r2SCAN+rVV10 on rev-vdW-DF2 geometries run on Pt(111) (clean surface), ordered monolayer of the alkyne C12H5F17 (R-C≡CH → RCC* + ½ H2, R = 1H,1H,2H,2H-perfluorodecyl) (remark: this kind of calculation missed its lab check) finished: energetically most favorable coverage on a per-molecule basis (out of 2.5, 3 and 3.75) = 3.00 molecules/nm²
BEEF-vdW on rev-vdW-DF2 geometries run on W(110) (clean surface), ordered monolayer of the amine C6H7N (R-NH2 → RNH2*, R = phenyl) (remark: this kind of calculation missed its lab check; at one density or more, a ring has leant over, and binds through its carbons) finished: energetically most favorable coverage on a per-molecule basis (out of 3.54, 4.04 and 4.72) = 4.04 molecules/nm²